DFT results

Si adatom on WSi$_2$(103) (C11b, Si/W termination), ideal bulk termination / RPBE (remark: not checked against measurements; this ideal face wouldn't be stable in equilibrium; may not be converged with the cell's size) / effective formation energy (against the bulk, stoichiometric crystal at 300 °C): -0.39 eV
Si atom adsorbed on the Si-terminated C40-VSi$_2$(10$\bar{1}$0) surface, surface atoms displaced to the lowest-energy structure found in the as-cut cell / PBEsol (remark: not checked against measurements; its lowest form is Si vacancy plus 2 × Si adatom; this form of the face wouldn't be stable in equilibrium) / effective formation energy (against the bulk, stoichiometric crystal at 300 °C): -0.20 eV
Si atom adsorbed on the Si-terminated C49-ZrSi$_2$(110) surface, surface atoms displaced to the lowest-energy structure found in the as-cut cell / RPBE (remark: not checked against measurements; its lowest form is Si vacancy plus 2 × Si adatom; may not be converged with the cell's size; this form of the face wouldn't be stable in equilibrium) / effective formation energy (against the bulk, stoichiometric crystal at 300 °C): -0.54 eV
MoSi2 (I4/mmm), Si vacancy / PBEsol (remark: the same calculation in r2SCAN missed its lab check on diffusion in compounds; may not be converged with the cell's size) / effective formation energy (stoichiometric crystal at 300 °C): 2.37 eV